Simulation summary

1. carbon-doped oxide (SiCOH) with one CH3 per Si (amorphous Si₂₂C₂₂O₃₃H₆₆ model), reaction Si-CH3 + HF → Si-F + CH4 of one molecule with one Si-CH3 bond, at one 1.85 Å bond picked for a low product, with the attacked Si bonded to 3 O and 1 C, and the leaving C to 3 H and 1 Si at angles of 110°, 110° and 113° to the bond, in the product: r²SCAN+rVV10 (remark: the glass is a bond-switching model) distance from the attacked Si to the molecule's F 1.60 Å
2. a-Si:H with 10 at.% H (H₁₂Si₁₀₈ model), reaction Si-H + HF → Si-F + H2 of one molecule with one Si-H bond, at one 1.5 Å bond picked as typical, with the attacked Si bonded to H at 1.50, Si at 2.30, Si at 2.30 and Si at 2.36 Å, and the leaving H to 1 Si, in the product: r²SCAN+rVV10 (remark: a learned potential made the glass) distance from the attacked Si to the molecule's F 1.63 Å